Computed values

When SnIn$_{6}$ [C2/m] (under biaxial strain of +0.75% in the (001) plane) is calculated with PBEsol (remark: doubtful: the k-mesh, or the interpolation on it, may be too coarse), the density of states within about 0.2 eV of the Fermi level is 0.442 states/eV per atom.
We ran LDA on MoNbS$_{3}$Se [P3m1] (at 6 gigapascals) and found that its density of states within about 0.2 eV of the Fermi level is 0.420 states/eV per atom.
We ran LDA on a sheet of MoReS4 (+1.6% biaxial strain in its plane) and found that its density of states within about 0.2 eV of the Fermi level is 0.529 states/eV per atom, its energy relative to the unstrained cell is 5.057 meV/atom and its mean in-plane stress, positive in tension is 1.750 N/m.
We ran PBEsol on ZrTiSi2 [Pmn21] and found that its density of states within about 0.2 eV of the Fermi level is 0.293 states/eV per atom.
When NiVGeSi [Pmn2$_{1}$] is calculated with PBEsol, the density of states within about 0.2 eV of the Fermi level is 0.490 states/eV per atom, the spin polarisation near the Fermi level is -13.21 % and the largest spin moment on one atom is 0.740 μB.
We ran PBE+D3(BJ) on Ga$_{2}$In$_{2}$N$_{3}$As [P3m1] (at 1 gigapascals) (remark: doubtful: the k-mesh, or the interpolation on it, may be too coarse) and found that its density of states within about 0.2 eV of the Fermi level is 0.213 states/eV per atom.
We ran r2SCAN on a sheet of VTe2 (remark: doubtful) and found that its density of states within about 0.2 eV of the Fermi level is 0.544 states/eV per atom and its largest spin moment on one atom is 1.475 μB.
When V$_{2}$CoS$_{2}$Se$_{2}$ [Cm] (under biaxial strain of +1% in the (001) plane, other dimensions fixed) is calculated with WC, the density of states within about 0.2 eV of the Fermi level is 0.684 states/eV per atom.
We ran r²SCAN+SOC on zinc-blende tungsten carbide and found that its density of states within about 0.2 eV of the Fermi level is 0.516 states/eV per atom and its mean Fermi velocity is 3.987 10⁵ m/s.
We ran PBE on manganese(III) sulfide [R-3c] (remark: not the ground state) and found that its density of states within about 0.2 eV of the Fermi level is 0.516 states/eV per atom, its spin polarisation near the Fermi level is -73.62 % and its largest spin moment on one atom is 1.955 μB.
When TiCu [Pmma] is calculated with LAK, the density of states within about 0.2 eV of the Fermi level is 0.615 states/eV per atom, the mean Fermi velocity is 3.354 10⁵ m/s, the spin polarisation near the Fermi level is 30.67 % and the largest spin moment on one atom is 0.720 μB.
We ran rev-vdW-DF2 on CrPI [P-6m2] (using the MoPI cell parameters) and found that its density of states within about 0.2 eV of the Fermi level is 0.637 states/eV per atom, its spin polarisation near the Fermi level is 58.41 % and its largest spin moment on one atom is 3.582 μB.
We ran WC on MnFePtNi [Pmmm] and found that its density of states within about 0.2 eV of the Fermi level is 1.124 states/eV per atom, its mean Fermi velocity is 2.860 10⁵ m/s, its spin polarisation near the Fermi level is -36.40 % and its largest spin moment on one atom is 3.262 μB.
We ran LDA on CrWTaC [P-3m1] (uniaxial strain ε = -1.2% along [0001]) and found that its density of states within about 0.2 eV of the Fermi level is 0.784 states/eV per atom, its energy relative to the unstrained cell is 2.248 meV/atom and its uniaxial stress, positive in tension is -4.238 GPa.
We ran PBE+U on VTiBa$_{2}$O$_{6}$ [P4/mmm] and found that its density of states within about 0.2 eV of the Fermi level is 0.150 states/eV per atom, its spin polarisation near the Fermi level is 100 % and its largest spin moment on one atom is 1.145 μB.
When W$_{2}$TaN$_{3}$ [R32] (using the TaNb$_{2}$N$_{3}$ cell parameters) is calculated with PBE, the density of states within about 0.2 eV of the Fermi level is 0.493 states/eV per atom.